Computed values

α-cristobalite SiO2(101) with 4.9 single silanols per nm², band of the Ga-O stretch of O bonded to Ga and Hf (the higher in wavenumber of 2 such; one mode per cell) at the reacting site after the step Hf-O-H* + GaMe3 → Hf-O-GaMe2* + CH4 (earlier: HfCl4 binds at O-H and loses Cl as HCl, then H2O replaces the grafted group's Cl with OH, releasing HCl (three times)), 1.6 nm² cell
functional: r2SCAN+rVV10
remark: such values missed their lab check in r2SCAN+rVV10; the product may have lower forms
harmonic wavenumber: 571 cm-1
harmonic wavenumber with D in place of H: 544 cm-1

(0001)-oriented β-Si₃N₄ with 6.0 NH₂ and 6.0 NH surface species per nm², band of the O-C stretch of CH3 bonded to O (2 modes per cell) at the reacting site after the step N-H* + SiPh(OMe)3 → N-SiPh(OMe)2* + MeOH, computational cell 1.5 nm² in area
functional: rev-vdW-DF2
remark: such values missed their lab check in r2SCAN+rVV10; the product may have lower forms
harmonic wavenumber (intensity-weighted mean): 1059 cm-1

otherwise H-terminated Si(001)-2×1, band of the wag of GeH2 bonded to Ge and Si (mixed with the twist of GeH2 bonded to Ge and Si; bend of SiH bonded to three Si; one mode per cell) at the reacting site after the step Ge2H6(g) → Ge2H5* + H* (at the two atoms of one dimer (bare Si and bare Si)), computational cell 2.4 nm² in area
functional: r2SCAN+rVV10
remark: the product may have lower forms
harmonic wavenumber: 616 cm-1
harmonic wavenumber with D in place of H: 447 cm-1

HfZrO₄ in Pc, no. 7, lanthanum dopant on a hafnium site complexed with a carbon dopant on an oxygen site, polar orthorhombic phase, Hf and Zr in alternate (001) planes, charge +1, at a 4-fold site of O, C1 symmetry, local vibrational mode: the only one
functional: HSE06 at r2SCAN's lattice
remark: its lab check passed, but had no case like this
harmonic wavenumber: 922 cm-1

H-terminated Si₀.₅Ge₀.₅(100)-(2×1) (one H per dimer atom), band of the bend of GeH bonded to three Si (2 modes per cell) at the reacting site after the step Si-H* + Hf(NEtMe)4 → Si-Hf(NEtMe)3* + HNEtMe, computational cell 1.2 nm² in area
functional: GGA-PBEsol
remark: one random arrangement of the alloy; the product may have lower forms
harmonic wavenumber (intensity-weighted mean): 553 cm-1

clean Ru(0001), band of the skeletal bend at C bonded to O, two Ru and W (mixed with the W-C stretch of C bonded to O and W; the 2nd highest in wavenumber of 3 such; one mode per cell) at the reacting site after the step W(CO)6 → W(CO)5* + CO*, computational cell 1.0 nm² in area
functional: GGA-PBEsol
remark: such values missed their lab check in r2SCAN+rVV10; the product may have lower forms
harmonic wavenumber: 389 cm-1

clean Mo(110), band of the Mo-O stretch of O bonded to C and three Mo (mixed with the skeletal bend at Mo bonded to 10 Mo and O; the lower in wavenumber of 2 such; one mode per cell) at the reacting site before the step OMe* + H* → MeOH (earlier: MeOH dissociates at a bond to H), computational cell 1.1 nm² in area
functional: rev-vdW-DF2
remark: such values missed their lab check in r2SCAN+rVV10
harmonic wavenumber: 318 cm-1

4H-SiC in P63mc, B on Si's site next to Ga on Si's site, 4H polytype, charge -1, C1 symmetry, local vibrational mode: the 2nd highest of 3, in a phonon gap
functional: RPBE at r2SCAN's lattice
remark: its lab check passed, but had no case like this
harmonic wavenumber (96-site cell, one k-point): 700 cm-1